Computed values

We ran the study of a defect (r2SCAN+rVV10, against HSE06's band edges) on a Fe-on-Si substitution in Cd₂SnSiAs₄ [I4̄, No. 82] and found that its defect formation energy for a midgap Fermi level, minimized over the allowed atomic chemical potentials is 1.30 eV.

We ran HSE06 on TeSO₄ [Cc, No. 9] and found that its calculated direct band gap is 4.65 eV, its calculated band-gap energy (incl. SOC) is 4.13 eV, its calculated density is 3.97 g/cc and its formation energy ΔEcp relative to the most competing phases is 95 meV/atom.

When CuSiAsTe [Pmn2₁, No. 31] is calculated with r2SCAN, the calculated density is 5.28 g/cc, the cohesive energy (E_coh) is 3.52 eV atom⁻¹ and the electronic DOS g(EF) is 0.136 per eV per atom.

When dysprosium(III) selenide [Fddd, No. 70] is calculated with r2SCAN, the calculated density is 6.46 g/cc and the formation energy ΔEcp relative to the most competing phases is -92 meV/atom.

When a (116) slab of ThCr2Si2-type LaPd₂As₂ is calculated with r2SCAN, the work function Φ is 3.70 eV.

We ran r2SCAN+rVV10 on Sc5N4 [R-3m] and found that its K0 is 157 GPa.

We ran HSE06 on Mn16AuCr7O32 [P-1] and found that its calculated density is 5.26 g/cc.

When Y₂Si₃O₃N₄ [P4̄2₁m, No. 113] is calculated with HSE06, the calculated direct band gap is 4.81 eV, the calculated band-gap energy (incl. SOC) is 4.11 eV, the calculated density is 4.32 g/cc and the formation energy ΔEcp relative to the most competing phases is 35 meV/atom.

When BaRh2Ge4S6 [Pbca] (start: r²SCAN) is calculated with G₀W₀@r2SCAN, the minimum direct G0W0 band gap (r2SCAN starting point) is 2.12 eV and the offset of the smallest direct gap above the band gap in G0W0 starting from r2SCAN is 0.00 eV.

We ran r2SCAN on a (111) slab of TiCuAl₂ [P4/mmm, No. 123] and found that its surface energy is 1.91 J/m².

We ran QSGW on Y₆WO₁₂ [R3̄, No. 148] and found that its calculated band-gap energy is 6.22 eV.

When CaAs₂P [P1̄, No. 2] is calculated with r2SCAN+rVV10, the K0 is 52 GPa.

When a neutral Te vacancy defect in Ga₄SnSb₂Te [I4̄2m, No. 121] is calculated with r2SCAN, the total magnetic moment difference (cell with one vacancy minus perfect cell) is 0.00 μ_B.

We ran r2SCAN on a (0001) slab of LuCu₂Ga [P6₃/mmc, No. 194] and found that its surface energy is 1.46 J/m².

When AgCuCdSiS₄ [Pc, No. 7] is calculated with an optimally tuned hybrid with spin-orbit coupling, the calculated band-gap energy is 2.69 eV.

When a (110) slab of HgCd₇Te₈ [F4̄3m, No. 216] is calculated with r2SCAN+rVV10, the surface energy is 0.36 J/m².

When HfVAs [I4/mmm, No. 139] is calculated with r2SCAN, the K0 is 157 GPa.

When 12R-Cs₂NaCrF₆ is calculated with r2SCAN+rVV10, the calculated density is 4.58 g/cc, the formation energy ΔEcp relative to the most competing phases is -48 meV/atom and the cohesive energy (E_coh) is 4.38 eV atom⁻¹.

When ZnBe₂S₃ [Cmc2₁, No. 36] is calculated with r2SCAN+U, scaled to measurement, the r²SCAN+U emission energy Eem of Mn²⁺ is 2.17 eV.

We ran r2SCAN+rVV10, against HSE06's band edges on Zn on In's site in BaIn2Te4 [Cccm] and found that its deepest defect level measured from the nearest band edge is 0.43 eV, its defect donor level below the conduction band edge is 1.31 eV, its acceptor charge transition level referenced to the VBM is 0.43 eV, its classical energy barrier to non-radiative capture at the defect is 0.47 eV and its photon energy at the acceptor emission maximum is 0.85 eV.

When a (100) slab of Zr₄Rh₂N [Fd3̄m, No. 227] is calculated with r2SCAN, the surface energy is 2.03 J/m².

We ran r2SCAN on a (041) slab of Sc₄O [Cmce, No. 64] and found that its H₂ adsorption energy ΔE_ads in the molecular state from r2SCAN is -0.25 eV.

When a (0001) slab of Ta₅Ni₈ [R3̄m, No. 166] is calculated with r2SCAN (remark: on the first side of (0001), C next to Ta, H to Ni and Ta), the CH₄ dissociation barrier relative to the adsorbed molecule at the r2SCAN level is 0.50 eV, the r²SCAN barrier height Eb for dissociative chemisorption of gaseous CH₄ is 0.248 eV, the CH₄ dissociated-state energy with the fragments next to each other (r2SCAN meta-GGA) is -0.57 eV and the CH₄ dissociation TS energy (r2SCAN) is 0.25 eV.

We ran r2SCAN on LaYMg₆ [R3̄m, No. 166] and found that its mean atomic volume is 25.4 Å^3/atom.

When LaIr₄Ge₆ [I4̄2m, No. 121] is calculated with r2SCAN, the mean atomic volume is 18.2 Å^3/atom.

When Mg₂HgSe₃ [Cmc2₁, No. 36] is calculated with r2SCAN+rVV10, the rigidity modulus is 15 GPa and the Young's modulus of elasticity is 41 GPa.

When Ba₃Bi₂O₆ [I4/mmm, No. 139] is calculated with r2SCAN, the ΔEf is -2.18 eV atom⁻¹.

We ran the study of a defect (r2SCAN, along one configuration coordinate) on a Cu-on-Al substitution in GaAl₃N₄ [Pm, No. 6] and found that its FWHM of the defect emission band at 300 K is 0.50 eV and its Huang-Rhys factor of the defect is 6.2.

When Hf₃Nb₂Ga₃ [P6₃/mcm, No. 193] is calculated with r2SCAN (remark: −3.05 eV and −3.23 eV on other faces), the F adsorption energy (r2SCAN) is -3.02 eV.

When a (112̄1) slab of CaNiAl₉ [P6₃/mmc, No. 194] (spin-paired calculation) is calculated with r2SCAN, the work function Φ is 4.04 eV.

When Hg4TeS3 [Pmn21] is calculated with r2SCANh, the mean atomic volume is 27.9 Å^3/atom.

When a (010) slab of Rh₅Ga₂As [Pbam, No. 55] is calculated with r2SCAN, the work function Φ is 4.62 eV.